Calculated properties

C6H6BrCuNO4 in P2_1/c, #14; r²SCAN+rVV10; other spins edge below the valence band top 0.20 eV; other spins edge above the conduction band bottom 1.02 eV
Cr2YCaO8 in F222, #22; r²SCAN+U; other spins edge below the valence band top 2.20 eV; other spins edge above the conduction band bottom 0.17 eV
UHgBaBr6 in P-31c, #163; r²SCAN+rVV10; other spins edge below the valence band top 0.18 eV; other spins edge above the conduction band bottom 0.88 eV
CoK3O3 in P6_3/m, #176; r²SCAN+U; other spins edge below the valence band top 0.61 eV; other spins edge above the conduction band bottom 0.10 eV
Na2EuF6 in Amm2; r2SCAN; other spins edge below the valence band top 0.19 eV; other spins edge above the conduction band bottom 3.99 eV
V2ZnO4 in P1, #1; r²SCAN+U; other spins edge below the valence band top 0.00 eV; other spins edge above the conduction band bottom 0.03 eV
NiKAsF6 in P3, #143; r²SCAN+U; other spins edge below the valence band top 0.11 eV; other spins edge above the conduction band bottom 0.93 eV
PuKRbF6 in P-31c, #163; r²SCAN+U; other spins edge below the valence band top 2.15 eV; other spins edge above the conduction band bottom 0.99 eV
Cu2CeRbF8 in I422, #97; r²SCAN+U; other spins edge below the valence band top 2.11 eV; other spins edge above the conduction band bottom 2.42 eV
CeNaP2Se6 in P2_1/c, #14; r²SCAN+rVV10; other spins edge below the valence band top 0.69 eV; other spins edge above the conduction band bottom 0.58 eV
Ca2AcUO6 in R3; r²SCAN+U; other spins edge below the valence band top 1.29 eV; other spins edge above the conduction band bottom 0.21 eV
C14H12CuN6O2S2 in P-1, #2; r²SCAN+rVV10; other spins edge below the valence band top 0.20 eV; other spins edge above the conduction band bottom 0.58 eV
Cr3Ca5O12Cl in P6_3, #173; r²SCAN+U; other spins edge below the valence band top 0.03 eV; other spins edge above the conduction band bottom 0.04 eV
IrHg2Li2O6 in C2/m, #12; r2SCAN; other spins edge below the valence band top 0.57 eV; other spins edge above the conduction band bottom 0.30 eV
CoZn2Cs3F9 in R-3m, #166; r²SCAN+U; other spins edge below the valence band top 0.76 eV; other spins edge above the conduction band bottom 0.32 eV
CrCm2SbO7 in Imma, #74; r²SCAN+U; other spins edge below the valence band top 0.59 eV; other spins edge above the conduction band bottom 0.07 eV
Eu2H3Br in P-3m1, #164; r2SCAN; other spins edge below the valence band top 2.13 eV; other spins edge above the conduction band bottom 0.43 eV
URb3I2Cl6 in C2/m, #12; r²SCAN+U; other spins edge below the valence band top 0.00 eV; other spins edge above the conduction band bottom 0.50 eV
MgCuCeS3 in P2_1/m, #11; r2SCAN; other spins edge below the valence band top 0.50 eV; other spins edge above the conduction band bottom 0.22 eV
NaCmF4 in P3, #143; r2SCAN; other spins edge below the valence band top 0.05 eV; other spins edge above the conduction band bottom 0.09 eV
CmBr2F in R3m, #160; r²SCAN+rVV10; other spins edge below the valence band top 0.15 eV; other spins edge above the conduction band bottom 0.51 eV
Mn2NaRb3O8 in P-3m1, #164; r²SCAN+U; other spins edge below the valence band top 1.49 eV; other spins edge above the conduction band bottom 0.92 eV
Ta3P6TeO24 in R3, #146; r2SCAN; other spins edge below the valence band top 3.43 eV; other spins edge above the conduction band bottom 0.10 eV
MoNaRbF6 in P-31c, #163; r²SCAN+U; other spins edge below the valence band top 3.07 eV; other spins edge above the conduction band bottom 1.08 eV